Calculations on O2SSb2 [P21/m, #11] with DD-RSH-CAM yield a computed E_gap of 3.46 eV. With HISS, we obtain for ordered Fe3Sn0.5Ge0.5 [P4/mmm, #123] a computed E_gap of 0.00 eV.